We ran vdW-DF2 on a freestanding sheet of nickel(II) telluride and found that its calculated bandgap energy is 0.00 eV. We ran DFT (LDA) on Os4Al (I4/m) and found that its mean density of states in a window of roughly ±0.4 eV centred on E_F is 0.958 states/eV per atom.